{"formula": "fluorinated monoclinic HfO2(001) surface with 7.6 bridging F atoms per nm²", "case": "surface Hf atom (bonded to 4 O and 2 F, and to N of the adsorbate; 0.9 Å below the adsorbate-free surface's top heavy atom) beside intact adsorbed SiMe3(NMe2), surface coverage 0.95 nm⁻²", "xc": "PBEsol ΔSCF on r2SCAN+rVV10 geometries", "remark": "its lab check passed, but had no case like this; one of several forms of this termination; the surface is metastable, as it has a lower form; its calibration, in a metal, may not carry over; less sure for a transition metal in a compound", "Hf 4f7/2 core-level binding energy (CLBE, from the surface's pre-adsorption vacuum level, aligned to one measured peak) [eV]": 22.23}